DFT results

When the reaction O-Ru(EtCp)* + H2O + H2O → O-Ru(OH)* + EtCpH + H2O (co-reactant's ligand exchange; following O-H* + Ru(EtCp)(dmpd) → O-Ru(EtCp)* + Hdmpd; the grafted Ru is bonded to one O and one OH of the surface; dmpd = 2,4-dimethylpentadienyl) on α-cristobalite SiO2(101) with 4.9 single Si-OH groups per nm² (surface cell area 1.63 nm²) is calculated with r2SCAN+rVV10, the Bader partial charge of the reacting ruthenium atom at the transition state is 0.94 e.

When a Zn atom (bonded to 5 O; 3.47 Å from the defect) at interstitial H (charge -1; as a hydroxyl; nearest metals Zn at 2.5 Å, Zn at 2.6 Å, In at 2.6 Å, In at 2.8 Å and Ga at 2.9 Å) in amorphous InGaZnO4 is calculated with r2SCAN meta-GGA (remark: not checked against measurements; a learned potential made the glass; metals trap two of the electrons, and in HSE06 such forms are almost never as stable as charge +1; includes a lasting rearrangement of the glass; without the cell's charged background, about 0.2 eV higher per unit of positive charge; with the core hole its sign may differ), the initial-state Zn 1s core-level binding energy shift relative to the Zn average in the defect-free film is -0.61 eV and the Zn 1s binding energy shift without final-state effects, relative to the same atom in the absence of the defect is -0.17 eV.

We ran r2SCAN+rVV10 on HCl-adsorbed aminated monoclinic HfO2(001) (5.7 HCl/nm² on a surface with 3.8 bridging NH2/nm² and 3.8 bridging OH/nm²) (surface unit cell of 1.05 nm²) (remark: a rebuilt layer, which a real surface needn't reach; the starting surface has a lower form) and found that its vacuum level offset between the modified and unmodified surfaces (modified minus unmodified), referenced to the bulk-like region of the slab is 0.86 eV.

We ran transition-state theory on HSE06-D3(BJ)//r2SCAN+rVV10 on the reaction Ga(C2H5)2* → GaC2H5* + H* + C2H4(g) (β-hydride elimination; the group's β H atom goes to a surface Si atom that is three or more bonds from its site) at the two atoms of one dimer (Si-Ga(C2H5)2 and Si-H) on otherwise uncovered silicon (001) surface with 2×1 periodicity (surface cell area 2.36 nm²) (remark: not checked against measurements; the surface rearranged as it relaxed) and found that its log10[k(400 °C)/s⁻¹], starting from the first state of the path is 8.8, its log10[k(600 °C)/s⁻¹], starting from the first state of the path is 9.6, its log10[k(800 °C)/s⁻¹], starting from the first state of the path is 10.1 and its log10[k(1000 °C)/s⁻¹], starting from the first state of the path is 10.5.

We ran GGA-PBEsol on a 2-atom Ir cluster on Ru(0001), with a full layer of H in fcc hollows (lowest energy found, reactions with the surface allowed) (remark: the same calculation in r2SCAN+rVV10 missed its lab check; it reacts with the surface, and a lower structure may well be missing) and found that its energy gain per atom on clustering of isolated adatoms (positive if clustering is favorable) is 0.53 eV, its formation energy per metal atom (reference: bulk metal) is 1.69 eV and its cluster binding energy per atom with respect to atoms in vacuum (> 0 if bound) is 6.69 eV.